First-principles data

At the MACE-MPA-0 (machine-learned potential) level, neutral interstitial H in AgGeTaO5 (C2/c) (32-atom cell, from the pure elements) shows a formation energy E_f of -0.18 eV. At the PBEsol level, ordered In0.2Ga0.4Al0.4P0.6Sb0.4 (C2) shows an electron band mass of 0.11 mₑ. At the HSE06 level, a (10-11)-oriented AlB2-type HfB2 surface (P6/mmm) (19.2 Å film) shows an electronic DOS in a window of about ±0.2 eV centered on the Fermi energy of 0.126 states/eV per atom. According to r2SCAN, Ti2TaWCo8Ni4 (Fmm2) has an electronic DOS in a window of about ±0.4 eV centered on the Fermi energy of 0.506 states/eV per atom, a near-E_F spin polarization of -66.37 % and a maximum local spin moment of 0.939 μ_B.